Mg2Al2Se5 (space group No. 164) by r2SCAN+rVV10 -> calculated density 3.97 g cm⁻³, energy relative to competing phases 17 meV/atom, atomization energy per atom 3.94 eV atom⁻¹
SrAgScTeO6 (space group No. 4) by r²SCAN -> calculated density 6.16 g cm⁻³, atomization energy per atom 4.99 eV atom⁻¹
Na3AuAl4Si8O24 (space group No. 3) by r²SCAN -> calculated density 3.99 g cm⁻³, energy relative to competing phases 57 meV/atom, atomization energy per atom 6.03 eV atom⁻¹
Y7ThN8 (space group Fm-3m) by r²SCAN -> calculated density 6.67 g cm⁻³, energy relative to competing phases 5 meV/atom, atomization energy per atom 6.50 eV atom⁻¹, D(E_F) 0.12 per eV per atom